DFT results

According to DFT (PBEsol), Ti2AuC in P63/mmc, no. 194 has a resistivity at 300 K of 47 μΩ cm.
At the HISS level, Ti3WCu2 in P4/mmm, no. 123 shows a computed band gap of 0.0 eV.